Simulation summary

DFT-HSE06 gives the oxygen vacancy with 2 added hydrogen atoms near the interface of Al2O3 on Ga-terminated GaAs(001) (0.1 Å into the amorphous Al2O3 from interface 1, the upper cation-terminated (001) face of GaAs against Al2O3) (remark: one site in one model; a metastable level; the passivant doesn't stay bonded at the defect; includes a wider rearrangement of the stack; this method missed its lab check) a thermodynamic charge-state transition energy (+4/+3) from the valence band top of GaAs of 0.56 eV and a thermodynamic charge-state transition energy (+3/+2) from the valence band top of GaAs of 0.18 eV.
rev-vdW-DF2 predicts that an ordered monolayer of the phosphonic acid C18H39O3P (R-PO(OH)2 → RPO3H* + H*, R = octadecyl, H* on a surface anion) on unmodified RuO2 (110) surface (5.1 molecules/nm², 2 per cell) (remark: not checked against measurements; r2SCAN+rVV10's magnetism here may be an artefact) has a work function of the bare surface of 5.68 eV.
rev-vdW-DF2 gives substitutional Ti on the Sc sublattice at the Al3Sc(111)/bilayer graphene coincidence interface (area per solute 0.87 nm², commensurate at 3:16 surface cells, twist angle of 30°, in-plane strains of 1.8% and 1.8% in the graphene) (remark: not checked against measurements; an idealized interface, with no sites tried inside the graphene) a segregation energy at the most stable site, relative to a substitutional site in bulk Al3Sc (negative = favorable segregation) of -0.24 eV.
RPBE on r²SCAN geometries predicts that interstitial Mo in amorphous Ru46W28N26 (optimized from starting points in the largest free-volume pockets, avg. over sites) (remark: the same calculation in r2SCAN missed its lab check; a learned potential made the glass; other atoms move most in some hops; some hops don't start from their lowest state; an estimate, as the glass settled further at some sites; single hops understate the barrier to diffusion) has a solution energy at the transition state of the lowest-barrier hop (bulk Mo reference) of 1.55 eV.